Simulation summary

Task: estimate the r2SCAN shifted to the HSE06 gap result for KAu(IO₃)₄ in #5.
Answer: refractive index at long wavelengths 2.04, electronic permittivity 4.17, refractive index at 589 nm 2.11, birefringence at long wavelengths 0.210, birefringence at 589 nm 0.240 and Abbe number 20

Q: What does r2SCAN+rVV10 shifted to the HSE06 gap give for K2Cd3Br8 in C2/m?
A: The refractive index at long wavelengths is 1.81, the electronic permittivity is 3.29, the refractive index at 589 nm is 1.86, the birefringence at long wavelengths is 0.016, the birefringence at 589 nm is 0.019 and the Abbe number is 27.

Q: What does r2SCAN shifted to the HSE06 gap give for NaNiPaSe₃ in #63?
A: The refractive index at long wavelengths is 3.05, the electronic permittivity is 9.29, the refractive index at 589 nm is 3.63, the birefringence at long wavelengths is 0.736, the birefringence at 589 nm is 1.396 and the onset of direct absorption at 1 per μm is 1.43 eV.

Task: estimate the r2SCAN shifted to the HSE06 gap + SOC result for LiCaBiF₆ in #163.
Answer: refractive index at long wavelengths 1.60, electronic permittivity 2.57, refractive index at 589 nm 1.63, birefringence at long wavelengths 0.005, birefringence at 589 nm 0.005 and Abbe number 38

Q: What does r2SCAN shifted to the HSE06 gap give for K₃NbO(PO₄)₂ in #14?
A: The refractive index at long wavelengths is 1.68, the electronic permittivity is 2.81, the refractive index at 589 nm is 1.70, the birefringence at long wavelengths is 0.024, the birefringence at 589 nm is 0.022 and the Abbe number is 40.

Q: What does r2SCAN+rVV10 shifted to the HSE06 gap give for KYGeSe₃ in #11?
A: The refractive index at long wavelengths is 2.64, the electronic permittivity is 6.97, the refractive index at 589 nm is 3.21, the birefringence at long wavelengths is 0.516, the birefringence at 589 nm is 1.575 and the onset of direct absorption at 1 per μm is 1.64 eV.

Q: What does r2SCAN+U shifted to the HSE06 gap give for CrO(PO₄) in #9?
A: The refractive index at long wavelengths is 1.88, the electronic permittivity is 3.52, the refractive index at 589 nm is 1.93, the birefringence at long wavelengths is 0.071, the birefringence at 589 nm is 0.077 and the Abbe number is 20.

Task: estimate the r2SCAN+rVV10 shifted to the HSE06 gap result for CsZnInAs₂ in #12.
Answer: refractive index at long wavelengths 2.99, electronic permittivity 8.91, refractive index at 589 nm 3.48, birefringence at long wavelengths 0.310, birefringence at 589 nm 0.695 and onset of direct absorption at 1 per μm 1.29 eV

Task: estimate the r2SCAN shifted to the HSE06 gap + SOC result for HgAlTeI in #156.
Answer: refractive index at long wavelengths 2.48, electronic permittivity 6.13, refractive index at 589 nm 2.73, birefringence at long wavelengths 0.105, birefringence at 589 nm 0.131 and onset of direct absorption at 1 per μm 2.57 eV

Q: What does r2SCAN shifted to the HSE06 gap give for Ba₂(HF)₃(AsF₆)(BF₄)₂F in #194?
A: The refractive index at long wavelengths is 1.37, the electronic permittivity is 1.88, the refractive index at 589 nm is 1.38, the birefringence at long wavelengths is 0.010, the birefringence at 589 nm is 0.011 and the Abbe number is 120.

Q: What does r2SCAN shifted to the HSE06 gap give for Er2Au5F21 in P-1?
A: The refractive index at long wavelengths is 1.67, the electronic permittivity is 2.80, the refractive index at 589 nm is 1.70, the birefringence at long wavelengths is 0.073, the birefringence at 589 nm is 0.079 and the Abbe number is 37.

Task: estimate the r2SCAN+U shifted to the HSE06 gap result for Ca₂MnSbO₆ in #11.
Answer: refractive index at long wavelengths 2.03, electronic permittivity 4.12, refractive index at 589 nm 2.12, birefringence at long wavelengths 0.173, birefringence at 589 nm 0.254 and onset of direct absorption at 1 per μm 2.61 eV